Calculated properties

rhombohedral tin sesquioxide (Sn₂O₃) in R3̄, sulfur at the oxygen position (S_O)
functional: r²SCAN+rVV10 with HSE06 band edges
(+1/0) CTL above the VBM: 0.26 eV
(0/-2) CTL below the CBM: 0.58 eV

triclinic Y₄Hf₃O₁₂ in P1̄, hole carriers
functional: r²SCAN + spin-orbit coupling
remark: The holes are so heavy that they may hop rather than move in bands, which the calculation assumes
max. power factor/τ (T = 300 K): 7.1 ×10¹⁰ W/(m K² s)
max. power factor/τ (T = 600 K): 8.7 ×10¹⁰ W/(m K² s)

hcp dysprosium in P6₃/mmc
functional: r²SCANh
remark: 4f moments left out
Dy spin magnetic moment m_s: 0.39 μB
experiment: ordered moment = 9.5 μB (hexagonal, for Dy, neutron diffraction)

LaNi4Pt in Cmmm
functional: r²SCAN + spin-orbit coupling
orbital contribution to the La magnetic moment with spins oriented along the a axis: -0.008 μB
orbital magnetic moment of lanthanum with spins along c: -0.008 μB

(O2)RhF6 in P-1
functional: r²SCAN+rVV10
elastic stiffness C23: 9.5 GPa

Sn2Sb2Te4S in P-3m1
functional: HSE06 + spin-orbit coupling
intrinsic Seebeck coefficient at room temperature: -3 μV/K
intrinsic Seebeck coefficient at 600 K: 19 μV/K
intrinsic Seebeck coefficient at 900 K: 25 μV/K

monoclinic Fe₂O₂(TeO₃) in P2₁/c
functional: r2SCAN meta-GGA
Neel temperature: 328 K
fastest spin-wave speed: 19 km/s

tetragonal RuSb₂O₆ in P4₂/mnm
functional: r2SCAN meta-GGA
stiffness constant D in the magnon dispersion E = Dq²: 274 meV Å²
exchange stiffness constant A_ex: 0.21 pJ/m

BaIrAl in Pnma
functional: r2SCAN meta-GGA
absolute value of the nuclear quadrupole coupling constant of iridium: 191 MHz
highest Ir NQR frequency: 107 MHz

orthorhombic K₂CuNbS₄ in Fddd, on the r2SCAN+rVV10 structure
functional: G₀W₀@r²SCAN, plus r²SCAN's shift by spin-orbit coupling
calculated direct band gap: 3.66 eV

monoclinic HfTeS₄ in C2/m
functional: r²SCAN+rVV10 shifted to the HSE06 gap
calculated optical absorption onset relative to E_g: 0.26 eV
optical absorption coefficient for vertical transitions at a wavelength of 589 nm: 14 per μm

SrPt2Sn2 in C2/m
functional: r2SCAN meta-GGA
electric field gradient (EFG) V_zz at platinum nuclei: -19.4 ×10²¹ V/m²
EFG asymmetry (Pt): 0.55

tetragonal Nb₂Ir₂GaSb in I4̄2d
functional: r2SCAN meta-GGA
electric field gradient (EFG) V_zz at iridium nuclei: -10.6 ×10²¹ V/m²
EFG asymmetry (Ir): 0.90

diamond-cubic Ge in Fd-3m, Al on Ge's site next to In on Ge's site
functional: HSE06 hybrid DFT
net magnetic moment of the defect with charge 0: 0 μB
net magnetic moment of the defect with charge -1: 1 μB
net magnetic moment of the defect with charge -2: 0 μB

cubic Ni₅CoSe₈ in F4̄3m
functional: r2SCAN meta-GGA
mean spins by Hirshfeld partitioning (Co): 1.87 μB

film of Ni on SiGe(110)
functional: r2SCAN meta-GGA
specific interfacial energy: -0.85 J/m²

orthorhombic VRh₄Zn₃ in Pmmm
functional: r2SCAN meta-GGA
magnetic ordering (Curie) temperature: 81 K
T_MF: 99 K
paramagnetic Curie temperature θ_p: 99 K
stiffness constant D in the magnon dispersion E = Dq²: 1150 meV Å²
exchange stiffness constant A_ex: 1.6 pJ/m

monoclinic Sr₃Au₂Sb₂ in C2/m
functional: r²SCAN+rVV10
electric field gradient (EFG) V_zz at gold nuclei: 38.0 ×10²¹ V/m²
EFG asymmetry (Au): 0.22
absolute value of the nuclear quadrupole coupling constant of gold: 503 MHz
highest Au NQR frequency: 253 MHz

orthorhombic lithium triniobate (LiNb₃O₈) in Cmcm, tungsten at the niobium position (W_Nb), site 8f at 0 0.13 0.56, in the growth that favours it most
functional: r²SCAN with HSE06 band edges
remark: further charges may be stable
formation energy (E_F = E_g/2): -1.23 eV

Ag(111) (Fm3̄m)/CaAl₄O₇(111̄) (C2/c) interface
functional: r²SCAN+rVV10
remark: this method failed a lab check: work of separation
W_sep: 0.63 J/m²

YBiOSe2 in P4/nmm
functional: r²SCAN+rVV10 shifted to the HSE06 gap
optical absorption coefficient for vertical transitions at a wavelength of 589 nm: 62 per μm

cubic MgCu₂ in Fd3̄m
functional: RPBE
compression modulus: 84 GPa
experiment: bulk modulus = 89.4 GPa (Voigt average from measured stiffnesses)

monoclinic Fr₃BiF₇ in Cm
functional: HSE06 hybrid DFT
calculated band gap E_g: 1.3 eV

monoclinic Mg₂Sn₂As₃P in C2
functional: r²SCAN+rVV10
rms displacement u_rms of As along [100] at T = 298 K: 0.107 Å
RMS atomic displacement (As, b axis, 298 K): 0.104 Å
rms vibrational amplitude of arsenic in the c direction at 298 K: 0.104 Å
rms displacement u_rms of P along [100] at T = 298 K: 0.101 Å
RMS atomic displacement (P, b axis, 298 K): 0.102 Å
rms vibrational amplitude of phosphorus in the c direction at 298 K: 0.104 Å